Simulation summary

| compound | symmetry | functional | result |
|---|---|---|---|
| magnesium manganese chromium oxide Mg6MnCrO8 | P4/mmm | r2SCAN+U | reflectance at 450 nm 8 %; reflectance at 550 nm 7 %; reflectance at 633 nm 5 %; reflectance at 650 nm 5 % |
| CaAu3Ga2 | C2/m | r2SCAN | mean Bader basin volume V_Bader of Ca 14.3 Å³; mean Bader basin volume V_Bader of Au 24.4 Å³; mean Bader basin volume V_Bader of Ga 15.6 Å³ |
| ruthenium zinc silicide Ru2ZnSi2 | P4/mbm | r2SCAN | reflectance at 450 nm 42 %; reflectance at 550 nm 41 %; reflectance at 633 nm 47 %; reflectance at 650 nm 47 % |
| lanthanum scandium indium oxide La2ScInO | P4/mmm | r2SCAN | μ_0M_s 0.061 T; spin polarisation at the Fermi level -35 % |
| V-Mo-Ir compound VMoIr6 | P-6m2 | r2SCAN | mean atomic volume 14.1 Å^3/atom |
| Ti6SiAs2 | P-62m | r2SCAN | Drude plasma energy ħΩ_p 1.64 eV; root mean square (RMS) electron velocity on the Fermi surface 2.34 ×10⁵ m/s; ρ·λ 44.6 ×10⁻¹⁶ Ω m²; minimum plasma frequency 1.60 eV; highest plasma frequency ωp in any direction 1.71 eV; ρλ product along the best axis 40.7 ×10⁻¹⁶ Ω m² |
| Mn-Rh-Zn compound MnRh4Zn3 | Pmmm | r2SCAN | CIE L* 77; a* value 1; CIELAB b* -1; C*ab 2 |
| potassium rhodium phosphide KRh2P2 | I4/mmm | r2SCAN | unscreened intraband plasma energy 3.51 eV; lowest unscreened intraband plasma energy over electric-field directions 1.00 eV; position of the lowest plasmon resonance 14.08 eV; absorptance averaged over the solar spectrum in the opaque limit 61 %; visible light transmittance of a 10 nm film 41 %; energy width ΔE of the hyperbolic window 0.30 eV |